Computed values

[PBEsol] BaAgIBr2 (No. 12): hole effective mass (harmonic mean over directions) = 0.775 m_e, arithmetic mean of the Voigt and Reuss shear moduli = 8.36 GPa, polycrystalline Young's modulus (Hill) = 22.42 GPa, ω_max(Γ) of the simulation cell = 152.6 1/cm, enthalpy of mixing ΔH_mix from the C2/m end members BaAgI3 and BaAgBr3 = 11.89 meV/atom, Hill-averaged Poisson ratio = 0.342
[PBEsol] Cs3OI (Pm-3m): hole effective mass (harmonic mean over directions) = 0.864 m_e, arithmetic mean of the Voigt and Reuss shear moduli = 9.45 GPa, polycrystalline Young's modulus (Hill) = 23.87 GPa, second-order elastic constant C11 = 33.97 GPa, second-order elastic constant C12 = 8.23 GPa
[PBEsol+SOC] Ag3ScCl6 (No. 148): hole effective mass (harmonic mean over directions) = 1.098 m_e
[PBEsol] Na3In3Se2S4 (C2/m) (remark: doubtful): hole effective mass (harmonic mean over directions) = 0.634 m_e